First-principles data

InBi in No. 129, -1.2% [001] uniaxial strain / r2SCAN+D3(BJ) (remark: doubtful) / near-Fermi-level density of states (DOS, window half-width ≈ 0.2 eV): 0.268 states/eV per atom
Sr2TiSnO6 in Amm2, on the lattice of Ba2TiSnO6 / GGA-PBEsol / orientationally averaged effective hole mass (harmonic average): 1.197 m0
ScBi2AlO6 in R3 / SCAN / electron band mass: 0.55 m0
K2SnCSiO7 in P21/m / HSE06@PBE / calculated bandgap energy: 5.1 eV